Relaxed structures from a DFT study of the reaction Si-O + H2 → Si-H + H-O of one molecule with one Si-O bond in amorphous MgSiO3

They can include metastable forms, forms that only their symmetry keeps from distorting, and reference structures, such as a clean host or a free molecule. Many lattices were held, and may come from another functional. Learned potentials proposed many of the starting structures, and made any amorphous part.

A cell of the film with the gas or its products, at a minimum along the reaction's path (2 H, 22 Mg, 66 O and 22 Si atoms), relaxed in r2SCAN+rVV10:
112
Lattice="10.9693 -0.3859 0.3161 -0.3975 10.651 0.1756 0.3223 0.1796 11.1944" pbc="T T T"
Mg 7.553 1.561 0.267
O 1.829 10.085 0.497
O 9.323 5.873 0.633
Mg 5.098 6.94 0.724
Mg 0.736 8.535 0.656
O 1.029 1.904 0.845
O 1.305 6.68 0.872
O 9.306 0.883 1.018
O 3.913 8.526 1.142
O 7.988 3.627 1.244
Si 1.634 3.43 1.279
O 6.79 8.586 1.452
Mg 4.443 2.017 1.554
O 6.336 1.526 1.811
O 10.397 9.127 2.036
Mg 8.588 9.758 2.009
Mg 1.699 0.289 2.094
O 3.02 3.368 2.112
O 0.503 4.056 2.242
Mg 10.459 5.365 2.258
O 4.641 6.376 2.655
O 3.526 0.682 2.752
Si 7.744 3.797 2.889
Mg 3.116 7.85 2.955
O 1.441 8.976 3.013
O 6.269 4.412 3.135
Si 6.871 1.022 3.233
Si -0.149 8.753 3.158
Mg 6.16 8.659 3.295
O 10.191 6.915 3.407
O 7.311 10.303 3.414
O 8.845 4.766 3.489
O 0.459 1.311 3.568
O 7.825 2.332 3.711
Mg 3.329 4.735 3.708
Si 5.711 5.837 3.781
O 4.377 9.102 3.884
Si 4.293 -0.027 3.982
Mg 0.722 3.184 4.04
H 0.435 5.544 3.999
O 6.862 6.949 4.033
O 2.314 6.377 4.182
O 5.649 0.871 4.285
H 10.736 4.842 4.383
O 9.868 9.246 4.46
Mg 8.699 6.499 4.592
O 2.488 3.432 4.919
Si 10.665 0.011 4.952
O 4.85 5.391 5.062
O 0.666 8 5.516
O 3.01 10.605 5.517
Mg 8.479 2.158 5.602
Si 1.659 6.783 5.598
O 9.295 0.433 5.702
O 10.188 3.09 5.653
O 0.341 10.634 5.997
O 0.722 5.475 6.233
O 4.708 2.642 6.336
O 8.746 7.704 6.295
Si 2.243 0.236 6.388
Si 3.121 3.051 6.369
Si 10.308 4.262 6.718
O 8.958 5.207 6.651
O 2.271 1.756 6.897
O 2.677 6.879 6.882
Mg 8.375 9.521 6.906
O 7.24 2.248 7.034
Mg 4.514 5.695 6.988
Mg 0.093 8.829 7.134
O 3.075 4.268 7.413
Si 5.817 2.859 7.513
Si 8.833 6.644 7.51
O 1.849 9.787 7.772
Mg 1.652 5.327 7.975
O 4.998 7.412 8.014
O 6.795 9.505 8.017
O 5.721 4.356 8.141
O 10.518 3.681 8.24
Mg 3.204 8.252 8.253
O 10.198 6.782 8.358
O 7.513 6.877 8.41
O 9.696 9.572 8.427
Si 6.352 8.039 8.593
Mg 7.286 0.772 8.654
O 5.541 1.731 8.744
O 8.561 2.06 9.52
Si 9.612 3.247 9.54
O 1.664 6.431 9.525
O 3.021 1.772 9.563
Mg 1.857 10.671 9.645
O 3.523 9.377 9.793
O 8.819 4.61 9.943
Si 4.508 1.866 10.044
O 0.296 8.871 10.006
Si 10.081 9.55 9.978
Mg 5.453 4.841 10.1
Mg 10.72 6.575 10.212
O 6.303 8.207 10.246
O 11.232 0.311 10.271
O 7.277 0.096 10.534
O 10.736 2.905 10.667
O 4.063 6.161 10.774
O 5.06 3.121 10.916
Si 2.455 6.028 10.913
O 8.844 9.117 10.919
O 2.123 4.442 11.107
Si 7.211 9.255 11.12
O 4.814 0.673 11.179
O 6.845 5.721 11.313
Si 3.694 9.831 11.337
Si 10.964 1.483 11.422
Si 8.343 5.164 11.423

A cell of the film with the gas or its products, at a minimum along the reaction's path (2 H, 22 Mg, 66 O and 22 Si atoms), relaxed in r2SCAN+rVV10:
112
Lattice="10.9693 -0.3859 0.3161 -0.3975 10.651 0.1756 0.3223 0.1796 11.1944" pbc="T T T"
Mg 7.479 1.315 0.408
O 1.891 10.161 0.459
Mg 5.199 6.926 0.646
Mg 0.833 8.578 0.585
O 9.449 5.849 0.672
O 0.927 2.028 0.818
O 1.686 6.873 0.945
O 4.076 8.634 1
O 9.305 0.734 1.09
Si 1.554 3.546 1.285
O 8.088 3.645 1.276
O 6.962 8.464 1.413
Mg 4.409 2.147 1.479
O 6.245 1.582 1.837
O 10.227 8.632 1.887
Mg 1.767 0.401 2.067
O 2.977 3.471 2.056
Mg 8.621 9.638 2.21
O 0.51 4.174 2.355
Mg 10.362 5.356 2.392
O 4.892 6.613 2.584
O 3.543 0.815 2.712
Mg 3.135 7.963 2.668
O 1.411 9.095 2.845
Si 7.747 3.8 2.893
O 6.273 4.444 3.07
Si -0.123 8.648 3.074
Si 6.796 1.026 3.237
Mg 6.061 8.556 3.162
O 7.176 10.279 3.353
O 0.447 1.358 3.494
O 8.817 4.769 3.547
O 7.786 2.32 3.693
Mg 3.305 4.789 3.679
Si 5.789 5.887 3.744
O 10.417 6.76 3.703
O 4.327 9.18 3.752
Si 4.269 0.03 3.927
O 2.571 6.602 3.956
Mg 0.655 3.217 4.075
O 6.948 6.958 4.125
O 9.855 9.296 4.206
O 5.613 0.904 4.321
Mg 8.76 6.436 4.695
Si 10.644 0.006 4.832
O 2.412 3.57 4.938
O 4.852 5.409 4.963
H 0.837 5.799 5.152
O 3.354 -0.013 5.257
Si 1.81 6.969 5.31
O 0.887 8.239 5.39
O 10.043 3.141 5.52
O 9.256 0.366 5.574
Mg 8.395 2.05 5.569
O 0.298 10.688 5.904
O 4.696 2.688 6.202
H 0.768 5.357 6.168
Si 2.203 0.259 6.315
Si 3.112 3.094 6.333
O 8.931 7.769 6.317
O 8.919 5.226 6.685
O 2.265 1.785 6.829
O 2.61 6.815 6.75
Si 9.956 3.949 6.884
Mg 4.626 5.667 6.903
Mg 8.362 9.565 6.943
O 7.149 2.07 7.005
O 0.433 4.869 7.047
Mg 0.048 8.844 6.989
Si 5.777 2.821 7.421
O 3.201 4.268 7.427
Si 8.872 6.675 7.518
O 1.815 9.812 7.692
O 9.553 2.93 8.042
O 5.827 4.331 8.033
O 4.94 7.392 7.971
O 6.738 9.5 8.001
Mg 1.92 5.432 8.065
Mg 3.12 8.237 8.221
O 7.475 6.89 8.29
O 10.223 6.841 8.365
O 9.762 9.646 8.358
Si 6.302 8.024 8.548
O 5.337 1.75 8.638
Mg 7.067 0.743 8.743
O 1.838 6.607 9.547
O 2.865 1.798 9.575
Si 9.194 3.121 9.592
Mg 1.821 10.654 9.579
O 3.53 9.439 9.699
O 7.878 2.291 9.865
O 8.955 4.697 9.922
O 0.421 8.879 9.919
Si 10.124 9.465 9.903
Si 4.372 1.95 9.972
Mg 5.6 4.811 10.023
Mg 10.771 6.581 10.194
O 6.306 8.119 10.203
O 11.186 0.223 10.322
O 7.421 -0.079 10.519
O 10.473 2.718 10.523
O 4.194 6.08 10.749
O 8.891 8.769 10.658
O 4.883 3.214 10.834
Si 2.596 6.125 10.943
O 4.867 0.756 11.046
O 1.957 4.613 11.129
Si 7.345 9.069 11.065
Si 3.757 9.913 11.23
O 6.953 5.697 11.285
Si 10.883 1.427 11.411
Si 8.455 5.164 11.441

A cell of the film after the reaction (2 H, 22 Mg, 66 O and 22 Si atoms), relaxed in r2SCAN+rVV10:
112
Lattice="10.9693 -0.3859 0.3161 -0.3975 10.651 0.1756 0.3223 0.1796 11.1944" pbc="T T T"
Mg 7.4 1.129 0.423
O 9.413 5.831 0.442
O 1.877 9.97 0.41
O 0.921 2.036 0.686
O 1.277 6.738 0.682
Mg 5.19 6.842 0.747
Mg 0.599 8.559 0.713
O 9.309 0.977 0.957
O 3.99 8.5 1.039
Si 1.557 3.545 1.131
O 8.197 3.702 1.343
O 6.72 8.144 1.396
Mg 4.393 2.122 1.487
Mg 1.807 0.236 1.938
O 6.276 1.724 1.866
O 2.958 3.471 1.937
Mg 10.485 5.458 2.144
O 0.508 4.195 2.185
O 10.64 9.404 2.193
Mg 9.624 -0.088 2.546
O 4.685 6.346 2.639
O 3.527 0.816 2.763
Mg 3.283 7.978 2.843
Si 7.913 3.903 2.953
O 7.732 -0.157 3.078
O 1.635 9.093 3.068
O 6.436 4.515 3.175
O 10.301 7.072 3.178
Mg 6.329 8.756 3.175
Si 6.866 1.2 3.262
Si 0.049 8.816 3.361
O 0.097 1.449 3.486
Mg 3.348 4.879 3.517
O 9.02 4.871 3.557
O 7.899 2.425 3.794
Si 5.795 5.912 3.772
O 4.514 9.244 3.771
Mg 0.676 3.294 3.924
O 2.362 6.544 3.932
Si 4.343 0.069 3.953
O 6.913 7.053 4.046
O 5.678 0.978 4.316
Mg 8.814 6.655 4.444
O 9.823 9.368 4.439
O 2.474 3.577 4.747
Si 10.624 0.106 5.022
O 4.904 5.459 5.029
O 0.444 8.13 5.046
Si 1.549 6.958 5.23
O 3.494 0.026 5.345
O 10.3 3.132 5.607
H 0.782 5.718 5.635
O 0.864 0.084 5.69
O 9.28 0.426 5.831
Mg 8.465 2.14 5.809
O 4.669 2.744 6.226
Si 3.113 3.241 6.199
O 8.822 7.675 6.243
Si 2.324 0.394 6.368
O 2.268 7.363 6.643
O 9.117 5.16 6.729
O 2.269 1.951 6.781
O 7.01 1.856 7.01
Si 10.109 3.898 6.975
Mg 4.888 5.505 6.95
Mg 0.247 8.836 6.966
Mg 8.355 9.465 6.951
O 3.147 4.54 7.158
Si 5.715 2.673 7.475
Si 8.954 6.623 7.462
O 0.39 4.508 7.722
Mg 1.831 5.76 7.663
O 1.869 9.929 7.727
O 9.271 2.826 7.859
O 4.98 7.25 7.941
O 6.74 9.361 8.008
O 5.814 4.167 8.136
Mg 3.22 8.262 8.206
O 7.565 6.774 8.287
O 10.352 6.814 8.264
O 9.796 9.504 8.317
H 0.469 3.803 8.41
Si 6.35 7.87 8.547
O 5.23 1.601 8.666
Mg 6.921 0.514 8.783
O 1.982 6.649 9.337
Si 9.046 2.963 9.462
O 2.786 1.717 9.586
Mg 1.793 10.547 9.644
O 3.656 9.428 9.673
O 7.883 1.977 9.831
O 8.722 4.487 9.87
Si 10.076 9.419 9.891
Si 4.289 1.855 10.01
O 0.364 8.848 9.97
Mg 5.522 4.762 10.099
Mg 10.928 6.545 10.13
O 11.158 0.187 10.246
O 10.518 2.672 10.175
O 6.32 7.945 10.18
O 8.832 8.842 10.715
O 4.826 3.135 10.821
Si 2.53 6.098 10.797
O 4.134 6.065 10.833
O 6.767 10.393 10.817
O 1.941 4.558 10.932
O 4.759 0.708 11.149
Si 7.262 8.922 11.137
Si 10.904 1.479 11.229
Si 3.761 9.797 11.242
O 6.884 5.575 11.328
Si 8.411 5.093 11.382

A cell of the film with the gas or its products, at a minimum along the reaction's path (2 H, 22 Mg, 66 O and 22 Si atoms), relaxed in r2SCAN+rVV10:
112
Lattice="11.1061 0.2487 0.2754 0.2443 10.8023 -0.1162 0.2695 -0.1148 10.902" pbc="T T T"
O 7.806 10.382 0.242
Si 4.998 7.32 0.294
O 10.304 9.733 0.342
O 5.753 8.721 0.46
O 4.825 2.97 0.56
O 10.14 6.646 0.579
O 5.885 6.049 0.674
Mg 8.711 8.431 0.742
O 4.612 0.358 0.847
Si 3.802 1.712 0.753
O 9.266 1.523 0.938
O 1.447 6.641 1.004
O 9.35 4.109 1.072
Mg 3.796 9.586 1.262
Mg 7.645 2.787 1.415
O 3.773 7.529 1.364
Si 9.515 5.585 1.669
Mg 6.465 10.502 1.687
O 3.418 4.955 1.805
O 8.115 6.399 1.82
Si 2.747 6.351 1.951
Si 6.613 5.811 2.108
O 3.137 2.164 2.19
Mg 10.3 2.462 2.268
O 6.572 4.264 2.448
O 2.584 10.492 2.449
O 6.724 1.443 2.587
Mg 4.582 3.69 2.558
O 7.734 9.023 2.618
O 10.223 5.469 3.105
O 5.202 9.473 3.093
Si 2.158 1.186 3.161
O 0.641 1.773 3.217
O 6.068 6.849 3.269
O 2.42 6.701 3.484
Si 6.434 8.491 3.477
O 8.947 2.311 3.723
Si 7.474 1.696 3.977
O 10.144 7.896 4.159
Mg 3.567 9.959 4.281
Mg 1.05 7.688 4.403
Mg 8.932 9.4 4.402
O 4.542 4.223 4.493
Si 9.869 6.341 4.469
O 2.946 1.136 4.589
O 7.582 0.307 4.88
O 1.743 9.453 4.901
O 6.62 2.626 4.983
Mg 3.072 5.462 4.973
O 6.969 8.444 5.008
O 10.378 10.584 5.124
Mg 10.292 1.86 5.207
O 8.516 5.847 5.159
O 11.19 6.05 5.407
O 1.882 3.895 5.511
Mg 6.677 6.521 5.548
Si 5.523 3.627 5.606
O 4.341 8.964 5.796
Si 0.605 10.169 5.781
Si 0.44 4.434 5.943
O 2.099 7.051 6.037
O 10.288 3.699 6.111
Mg 2.403 2.086 6.169
O 0.632 0.957 6.353
O 6.431 4.704 6.409
O 4.522 6.47 6.399
Si 3.505 7.762 6.47
Si 7.672 0.485 6.554
Mg 8.473 4.423 6.632
O 4.582 2.773 6.689
Mg 6.195 9.093 6.77
O 6.025 0.628 6.885
O 8.78 1.586 6.891
O 8.091 9.829 7.088
O 11.424 9.516 7.393
O 0.628 4.975 7.517
Mg 0.648 7.22 7.468
O 6.997 7.171 7.508
O 9.756 7.465 7.611
Si 4.952 1.523 7.698
O 3.443 0.884 7.898
H 7.755 2.816 7.89
Mg 5.539 5.835 8.022
O 3.102 8.261 7.971
H 7.32 3.405 8.075
Mg 9.63 9.363 8.156
Mg 10.517 1.405 8.304
O 1.946 2.807 8.351
Si 8.414 6.951 8.351
O 8.541 5.337 8.563
O 5.413 9.43 8.611
Si 0.758 3.88 8.738
Si 2.324 1.332 9.056
O 5.569 1.845 9.136
O 10.543 3.229 9.139
O 1.054 0.395 9.157
O 5.374 4.44 9.243
Si 4.103 8.659 9.169
O 9.402 0.219 9.355
O 0.931 7.403 9.446
O 4.703 7.14 9.655
O 8.318 7.968 9.662
Mg 6.934 9.423 9.817
Mg 1.21 9.377 9.904
Si 5.882 3.203 10.045
Mg 8.996 4.034 9.951
O 1.091 4.769 10.043
O 3.198 9.303 10.328
O 2.946 1.633 10.501
O 7.422 3.142 10.507
Si 0.848 6.295 10.587
Si 9.577 10.871 10.856

A cell of the film with the gas or its products, at a minimum along the reaction's path (2 H, 22 Mg, 66 O and 22 Si atoms), relaxed in r2SCAN+rVV10:
112
Lattice="11.1061 0.2487 0.2754 0.2443 10.8023 -0.1162 0.2695 -0.1148 10.902" pbc="T T T"
Si 4.98 7.328 0.222
O 7.902 10.368 0.283
O 5.123 2.909 0.424
O 10.156 6.309 0.366
O 5.891 8.648 0.42
H 9.481 1.486 0.472
Si 9.482 10.792 0.516
O 5.826 6.024 0.591
O 4.74 0.312 0.721
Si 4.016 1.727 0.676
Mg 8.002 8.278 0.683
O 1.351 6.772 1.026
O 9.07 4.03 1.062
Mg 7.295 3.028 1.21
Mg 3.792 9.622 1.245
O 3.764 7.572 1.292
Si 9.444 5.492 1.597
O 3.313 5.017 1.708
O 8.061 6.418 1.671
Mg 6.507 10.544 1.732
Si 2.686 6.433 1.913
Si 6.546 5.869 2.047
O 3.388 2.152 2.134
O 9.857 10.716 2.117
O 6.957 1.497 2.387
O 6.444 4.342 2.432
O 2.637 10.544 2.434
Mg 10.24 1.778 2.523
Mg 4.467 3.825 2.57
O 7.632 9.004 2.599
O 0.802 1.902 3.021
O 10.131 5.568 3.036
O 5.148 9.538 3.05
Si 2.26 1.264 3.083
O 5.996 6.9 3.182
O 2.411 6.801 3.458
Si 6.346 8.532 3.499
Mg 9.256 9.744 3.803
Si 7.465 1.755 3.893
O 8.956 2.372 3.876
O 10.126 7.992 4.115
Mg 3.489 10.018 4.284
Si 9.8 6.434 4.412
Mg 1.001 7.782 4.368
O 4.416 4.356 4.465
O 2.952 1.217 4.559
O 7.539 0.309 4.728
O 6.337 2.61 4.663
O 1.601 9.58 4.923
Mg 2.971 5.56 4.998
O 6.762 8.432 5.028
O 8.466 5.887 5.107
O 10.252 10.732 5.315
O 11.101 6.104 5.382
Si 5.42 3.644 5.486
O 1.794 3.974 5.492
Mg 6.654 6.531 5.513
Mg 9.995 1.96 5.552
O 4.214 8.999 5.781
Si 0.526 10.275 5.899
Si 0.365 4.518 5.959
O 1.976 7.157 6.032
Mg 2.335 2.175 6.109
O 10.224 3.775 6.248
O 6.376 4.66 6.314
Si 7.508 0.525 6.41
O 4.366 6.49 6.441
O 0.564 1.074 6.457
Si 3.398 7.817 6.484
O 5.812 0.521 6.576
O 4.506 2.781 6.577
Mg 8.351 4.336 6.609
O 8.224 1.947 6.69
Mg 6.136 9.131 6.741
O 7.984 10.021 7.208
Mg 0.511 7.235 7.447
O 6.904 7.188 7.429
Si 4.92 1.487 7.498
O 0.642 5.068 7.524
O 9.671 7.634 7.598
O 11.448 9.659 7.573
O 3.44 0.879 7.84
Mg 5.473 5.847 7.962
O 3.027 8.38 7.983
O 2.029 2.866 8.281
Si 8.331 7.025 8.258
O 8.486 5.396 8.442
Mg 9.595 9.533 8.381
Mg 10.797 1.536 8.58
O 5.391 9.491 8.581
Si 0.919 3.994 8.747
H 8.425 1.219 8.813
O 5.708 1.802 8.868
Si 2.456 1.434 9.043
O 9.176 0.662 9.058
O 5.293 4.397 9.117
Si 4.102 8.713 9.141
O 1.192 0.517 9.263
O 10.694 3.385 9.271
O 0.955 7.34 9.378
Mg 1.311 9.338 9.446
O 4.688 7.18 9.589
O 8.152 8.005 9.587
Si 5.975 3.167 9.778
Mg 6.908 9.647 9.758
Mg 9.082 4.224 9.895
O 1.446 4.825 10.012
O 7.538 3.143 10.149
O 3.226 9.352 10.312
O 3.187 1.772 10.418
O 10.6 9.694 10.482
Si 0.888 6.273 10.551

A cell of the film after the reaction (2 H, 22 Mg, 66 O and 22 Si atoms), relaxed in r2SCAN+rVV10:
112
Lattice="11.1061 0.2487 0.2754 0.2443 10.8023 -0.1162 0.2695 -0.1148 10.902" pbc="T T T"
Si 4.971 7.357 0.242
O 7.884 10.362 0.248
O 10.179 6.124 0.333
H 9.434 1.493 0.374
O 5.87 8.689 0.428
O 5.05 2.923 0.469
Si 9.462 10.808 0.482
O 5.836 6.065 0.608
Si 3.918 1.756 0.71
Mg 7.979 8.259 0.704
O 4.651 0.355 0.808
O 1.326 6.758 1.023
O 9.156 3.875 1.216
Mg 7.264 3.006 1.264
O 3.741 7.594 1.302
Mg 3.734 9.643 1.255
Si 9.485 5.4 1.635
O 3.314 5.033 1.687
O 8.097 6.327 1.664
Mg 6.474 10.535 1.7
Si 2.671 6.439 1.909
O 3.208 2.21 2.131
Si 6.555 5.857 2.055
O 9.843 10.81 2.081
Mg 10.125 1.98 2.347
O 6.952 1.463 2.415
O 6.413 4.334 2.439
O 2.565 10.564 2.439
Mg 4.43 3.828 2.576
O 7.638 9.008 2.595
O 10.205 5.577 3.045
Si 2.162 1.264 3.119
O 5.146 9.534 3.068
O 0.639 1.831 3.18
O 6.026 6.904 3.18
O 2.399 6.787 3.458
Si 6.357 8.536 3.508
Mg 9.3 9.795 3.784
Si 7.472 1.75 3.917
O 8.941 2.409 3.863
O 10.131 8.004 4.116
Mg 3.507 10.032 4.293
Si 9.813 6.442 4.412
Mg 1.007 7.777 4.376
O 4.409 4.348 4.474
O 2.928 1.234 4.554
O 6.324 2.602 4.664
O 7.575 0.328 4.779
O 1.637 9.56 4.909
Mg 2.985 5.574 5.011
O 6.774 8.429 5.038
O 8.479 5.86 5.066
Mg 10.392 1.988 5.189
O 10.316 10.773 5.283
O 11.095 6.114 5.41
Si 5.423 3.644 5.493
O 1.81 3.984 5.478
Mg 6.712 6.525 5.536
O 4.221 9.004 5.796
Si 0.571 10.274 5.881
Si 0.374 4.509 5.951
O 1.984 7.155 6.038
Mg 2.41 2.206 6.133
O 10.279 3.707 6.198
O 6.384 4.655 6.316
O 0.666 1.064 6.415
Si 7.508 0.573 6.454
O 4.365 6.491 6.457
Si 3.401 7.821 6.496
O 5.806 0.522 6.606
O 4.512 2.782 6.594
Mg 8.356 4.145 6.597
Mg 6.136 9.147 6.735
O 8.115 2.022 6.786
O 7.987 10.049 7.241
Mg 0.506 7.219 7.442
O 6.919 7.179 7.444
Si 4.939 1.5 7.538
O 0.639 5.055 7.517
O 11.47 9.646 7.542
O 9.666 7.645 7.629
O 3.463 0.875 7.864
Mg 5.481 5.84 7.964
O 3.019 8.38 7.994
O 2.027 2.851 8.246
Si 8.343 6.979 8.27
Mg 9.633 9.565 8.344
O 8.515 5.346 8.406
Mg 10.815 1.587 8.478
O 5.391 9.489 8.585
H 8.476 1.225 8.683
Si 0.944 3.991 8.739
O 5.708 1.838 8.914
O 9.222 0.697 9.001
Si 2.438 1.42 9.029
Si 4.096 8.723 9.149
O 1.165 0.512 9.22
O 5.251 4.421 9.153
O 10.719 3.392 9.302
O 0.916 7.32 9.387
Mg 1.296 9.333 9.435
O 4.68 7.197 9.61
O 8.131 7.894 9.639
Mg 6.954 9.571 9.701
Si 5.937 3.205 9.837
Mg 9.095 4.224 9.902
O 1.53 4.822 9.977
O 7.497 3.24 10.247
O 3.206 9.371 10.308
O 3.123 1.787 10.419
Si 0.895 6.228 10.54
O 10.578 9.694 10.458
